DFT results

intermetallic ScNbCo2Bi2 (space group No. 31), conduction-band electrons
functional: HSE06+SOC
thermopower at 600 K for a doping level of 1e+18 cm⁻³: -706 μV K⁻¹
thermopower at 600 K for a doping level of 1e+19 cm⁻³: -508 μV K⁻¹
thermopower at 600 K for a doping level of 1e+20 cm⁻³: -311 μV K⁻¹
thermopower at 600 K for a doping level of 1e+21 cm⁻³: -130 μV K⁻¹

Sr6HfO8 (space group Fm-3m)
functional: r2SCAN
maximum polar LO phonon wavenumber: 515 1/cm

Ca2CdP2 (space group Cmc21), holes
functional: HSE06+SOC
thermopower at 600 K for a doping level of 1e+18 cm⁻³: 564 μV K⁻¹
thermopower at 600 K for a doping level of 1e+19 cm⁻³: 369 μV K⁻¹
thermopower at 600 K for a doping level of 1e+20 cm⁻³: 201 μV K⁻¹
thermopower at 600 K for a doping level of 1e+21 cm⁻³: 93 μV K⁻¹

intermetallic Sr2Sn (space group No. 62), at 300 K
functional: r2SCAN
lattice thermal conductivity along the a axis: 1.0 W/(m·K)
lattice contribution to the b-axis thermal conductivity: 1.1 W/(m·K)
κ_L,c: 1.1 W/(m·K)

Ga7AlP8 (space group F-43m), electrons
functional: r2SCAN+SOC
max. power factor/τ (T = 300 K): 15 ×10¹⁰ W/(m K² s)
max. power factor/τ (T = 600 K): 56 ×10¹⁰ W/(m K² s)
max. power factor/τ (T = 900 K): 110 ×10¹⁰ W/(m K² s)

LiRb2AsO4 (space group No. 36)
functional: r2SCAN
remark: signs depend on the cell's orientation
optical-phonon contribution to the Pockels tensor element r51: -1.12 pm/V
optical-phonon contribution to the Pockels tensor element r13: -1.06 pm/V
optical-phonon contribution to the Pockels tensor element r33: 1.05 pm/V
optical-phonon contribution to the Pockels tensor element r42: 0.35 pm/V
optical-phonon contribution to the Pockels tensor element r23: 0.14 pm/V

Bi2Si3O9 (space group No. 176), holes in the valence band
functional: HSE06+SOC
thermopower at 900 K for a doping level of 1e+18 cm⁻³: 725 μV K⁻¹
thermopower at 900 K for a doping level of 1e+19 cm⁻³: 527 μV K⁻¹
thermopower at 900 K for a doping level of 1e+20 cm⁻³: 330 μV K⁻¹
thermopower at 900 K for a doping level of 1e+21 cm⁻³: 145 μV K⁻¹

GeS (space group No. 11), holes in the valence band
functional: r2SCAN+SOC
remark: The undoped crystal's own electrons and holes change the coefficient by 10 μV/K or more up to 10¹⁹ per cm³ at 600 K and up to 10¹⁹ at 900 K, and the second set's often at heavier doping and lower temperature too. Those values hang on the gap, and on giving electrons and holes the same relaxation time. r2SCAN usually makes a gap too narrow. HSE06 gives these bands a gap of 0.47 eV
thermopower at 600 K for a doping level of 1e+18 cm⁻³: 99 μV K⁻¹
thermopower at 600 K for a doping level of 1e+19 cm⁻³: 263 μV K⁻¹
thermopower at 600 K for a doping level of 1e+20 cm⁻³: 132 μV K⁻¹
thermopower at 600 K for a doping level of 1e+21 cm⁻³: 102 μV K⁻¹

erbium nickel gallium sulfide Er3NiGaS7 (space group No. 173), at 300 K
functional: r2SCAN
100 × F_cubic/F_harmonic at classical thermal displacements: 18
Γ_4ph as a percentage of Γ_total for heat-carrying phonons: 5
coherence contribution to lattice thermal conductivity in percent: 12

InBF4 (space group No. 62), holes in the valence band
functional: r2SCAN+SOC
remark: The holes are so heavy that they may hop rather than move in bands, which the calculation assumes
thermopower at 600 K for a doping level of 1e+18 cm⁻³: 874 μV K⁻¹
thermopower at 600 K for a doping level of 1e+19 cm⁻³: 675 μV K⁻¹
thermopower at 600 K for a doping level of 1e+20 cm⁻³: 477 μV K⁻¹
thermopower at 600 K for a doping level of 1e+21 cm⁻³: 278 μV K⁻¹

orthorhombic SiAs2, holes in the valence band
functional: r2SCAN+SOC
remark: The undoped crystal's own electrons and holes change the coefficient by 10 μV/K or more up to 10¹⁸ per cm³ at 900 K, and the second set's often at heavier doping and lower temperature too. Those values hang on the gap, and on giving electrons and holes the same relaxation time. r2SCAN usually makes a gap too narrow. HSE06 gives these bands a gap of 1.50 eV
peak thermoelectric power factor per relaxation time at 300 K for a thermopower magnitude of 100 μV/K or more: 4.3 ×10¹⁰ W/(m K² s)

ordered MgSnAs1.5P0.5 (space group No. 5), conduction-band electrons
functional: HSE06+SOC
thermopower at 300 K for a doping level of 1e+18 cm⁻³: -222 μV K⁻¹
thermopower at 300 K for a doping level of 1e+19 cm⁻³: -76 μV K⁻¹
thermopower at 300 K for a doping level of 1e+20 cm⁻³: -33 μV K⁻¹

chalcopyrite-type CuPN2
functional: r2SCAN
maximum polar LO phonon wavenumber: 1113 1/cm

barium hafnium oxide Ba2Hf7O16 (space group No. 148), at 600 K
functional: r2SCAN
κ_lat: 2.6 W/(m·K)
lattice thermal conductivity without isotope scattering: 2.6 W/(m·K)
phonon thermal conductivity κ_ph in grains of size 100 nm: 2.2 W/(m·K)
phonon thermal diffusivity D_ph: 0.87 mm²/s
isochoric volumetric heat capacity: 2.99 MJ/(m³ K)
C_v-weighted anharmonic phonon linewidth as % of frequency: 5.8

erbium beryllium chromium sulfide Er3BeCrS7 (space group No. 173)
functional: r2SCAN
gravimetric heat capacity at constant volume (298 K): 0.336 kJ/(kg K)

Zn(HSeO3)2·2H2O (space group No. 14)
functional: r2SCAN and r2SCAN+rVV10
electronic part of the relative permittivity (ε_el): 2.95
ε_ionic: 3.28
refr. index: 1.72
linear birefringence: 0.097
reflectance R (hν < E_g): 0.070
electronic polarizability volume: 16.3 Å³ per formula unit

sodium manganese arsenide NaMnAs (space group No. 129)
functional: r2SCAN and HSE06
electronic part of the relative permittivity (ε_el): 7.68
ε_ionic: 4.25
refr. index: 2.77
linear birefringence: 0.404
reflectance R (hν < E_g): 0.221
electronic polarizability volume: 10.1 Å³ per formula unit

MgGa2S4 (space group C2/c)
functional: HSE06
electronic part of the relative permittivity (ε_el): 5.00
refr. index: 2.24
linear birefringence: 0.076
reflectance R (hν < E_g): 0.146
electronic polarizability volume: 20.1 Å³ per formula unit

barium bismuth oxide Ba2Bi2O7 (space group No. 74)
functional: r2SCAN
vibrational free energy at 50 K: 51 meV atom⁻¹
vibrational free energy at 100 K: 48 meV atom⁻¹
vibrational free energy at 200 K: 34 meV atom⁻¹
vibrational free energy at 298 K: 11 meV atom⁻¹
vibrational free energy at 600 K: -97 meV atom⁻¹
vibrational free energy at 1000 K: -299 meV atom⁻¹

ordered Mg0.25Zn0.75O (space group No. 31)
functional: r2SCAN
thermal expansion coefficient along the a axis at 300 K: 5.7 ×10⁻⁶ K⁻¹
α_b (300 K): 5.0 ×10⁻⁶ K⁻¹
α_c(300 K): 2.4 ×10⁻⁶ K⁻¹

MnBa3Sb2O6 (space group No. 164), at 300 K
functional: r2SCAN+U
remark: metallic, and in good metals electrons carry most of the heat; the lattice part leaves out scattering by electrons, so may be too high
a-axis κ_ph within one 100 nm crystallite: 1.9 W/(m·K)
grain-interior phonon thermal conductivity parallel to b at 100 nm grain size: 1.9 W/(m·K)
lattice contribution to the thermal conductivity along c within one grain of size 100 nm: 1.6 W/(m·K)

ZnSeO3 (space group No. 61)
functional: r2SCAN
remark: without LO-TO splitting
highest-frequency Γ mode without LO–TO splitting: 862 1/cm

MgAl2Te4 (space group I-4)
functional: r2SCAN
remark: signs depend on the cell's orientation
SHG coefficient d14: 27.2 pm/V
SHG coefficient d31: -6.88 pm/V

iron titanium oxide FeTi2O5 (space group No. 15)
functional: r2SCAN+U
Fe rms displacement from equilibrium along a, ⟨u_a²⟩^(1/2), at 298 K: 0.083 angstrom
u_rms(Fe) along b at 298 K: 0.065 angstrom
root mean square atomic displacement (Fe, ∥ c, 298 K): 0.078 angstrom
Ti rms displacement from equilibrium along a, ⟨u_a²⟩^(1/2), at 298 K: 0.066 angstrom
u_rms(Ti) along b at 298 K: 0.075 angstrom
root mean square atomic displacement (Ti, ∥ c, 298 K): 0.068 angstrom

nickel chromium titanium sulfide NiCrTiS4 (space group No. 74), at 600 K
functional: r2SCAN
remark: metallic, and in good metals electrons carry most of the heat; the lattice part leaves out scattering by electrons, so may be too high
κ_lat: 3.1 W/(m·K)
lattice thermal conductivity without isotope scattering: 3.1 W/(m·K)
phonon thermal conductivity κ_ph in grains of size 100 nm: 2.2 W/(m·K)
phonon thermal diffusivity D_ph: 1.3 mm²/s
isochoric volumetric heat capacity: 2.35 MJ/(m³ K)
C_v-weighted anharmonic phonon linewidth as % of frequency: 4.9

sodium niobium sulfide NaNbS2 (space group No. 194), at 300 K
functional: r2SCAN
median phonon group velocity (heat-carrying modes, minimum-κ direction): 1.7 km/s
median relaxation time τ of the heat carriers in the most thermally resistive direction: 14 ps

SnGeS3 (space group No. 14), conduction-band electrons
functional: r2SCAN+SOC
thermopower at 900 K for a doping level of 1e+18 cm⁻³: -733 μV K⁻¹
thermopower at 900 K for a doping level of 1e+19 cm⁻³: -535 μV K⁻¹
thermopower at 900 K for a doping level of 1e+20 cm⁻³: -339 μV K⁻¹
thermopower at 900 K for a doping level of 1e+21 cm⁻³: -153 μV K⁻¹

rubidium terbium sulfide RbTbS2 (space group No. 166), holes in the valence band
functional: r2SCAN+SOC
max. power factor/τ (T = 300 K): 7.7 ×10¹⁰ W/(m K² s)
max. power factor/τ (T = 600 K): 20 ×10¹⁰ W/(m K² s)
max. power factor/τ (T = 900 K): 39 ×10¹⁰ W/(m K² s)

wurtzite MnSe, Se 3d5/2
functional: HSE06
core-electron binding energy (CEBE) measured from the VB top: 52.25 eV

Zn3Al2S6 (space group R3)
functional: r2SCAN
remark: signs depend on the cell's orientation
d11: 0.4 pC/N
d14: 1.0 pC/N
d15: -4.6 pC/N
d22: 0.0 pC/N
d31: -1.5 pC/N
d33: 1.8 pC/N

MgAg2GeTe4 (space group No. 121)
functional: r2SCAN+rVV10 and r2SCAN
average electronic contribution to the dielectric constant: 10.22

strontium terbium ruthenium oxide Sr2TbRuO6 (space group No. 14), at 600 K
functional: r2SCAN
a-axis κ_ph within one 100 nm crystallite: 1.5 W/(m·K)
grain-interior phonon thermal conductivity parallel to b at 100 nm grain size: 1.5 W/(m·K)
lattice contribution to the thermal conductivity along c within one grain of size 100 nm: 1.5 W/(m·K)